As2 Cs2 Ga2 O1 [No. 12], +2.25% shear strain between [100] and [010] | PBE0 (remark: without LO-TO splitting) | top zone-centre optical mode 650 1/cm
C6 Nb2 Ta3 Ti1 [No. 156] | DFT (PBEsol) (remark: without LO-TO splitting) | top zone-centre optical mode 689 1/cm